- NpPdSrO6 (space group P-31c): DFT-r2SCAN abs(CQ) for O 6.90 MHz, position of the highest-frequency peak in the oxygen NQR spectrum 2.01 MHz
- In3Rb2 (space group I4/mmm): DFT-HSE06 calculated Eg^dir 0.49 eV, calculated band gap including spin-orbit coupling 0.46 eV, calculated direct band gap with SOC 0.46 eV